Computed values

- bond-breaking step HCOOH* → COOH* + H* on bromine-precovered molybdenum (110), 5.3 Br nm⁻², cell cross-section 1.12 nm^2: rev-vdW-DF2 (remark: this method missed its lab check on clean surfaces' barriers; the layer rearranges into a higher form than its reference, and a lower one may exist; the barrier may be too high, as the path starts above the reactants' lowest state) activation barrier from the adsorbed reactant 0.40 eV, reverse activation barrier from the separately adsorbed products 0.99 eV
- dissociation step *COH → *OH + *C on the (10-11) facet of Ru: r2SCAN+rVV10//rev-vdW-DF2 (remark: the same calculation in rev-vdW-DF2 missed its lab check) activation barrier from the adsorbed reactant 1.03 eV